Simulation summary

At the G0W0@ωB97X-D3(BJ)//ωB97X-D3(BJ) level, gaseous Si(NMe2)3(OiPr) (name: tris(dimethylamino)(isopropoxy)silane) (remark: not checked against measurements) shows a binding energy of occupied level 24 (counted from the highest, with levels of like energy grouped) of 30.6 eV.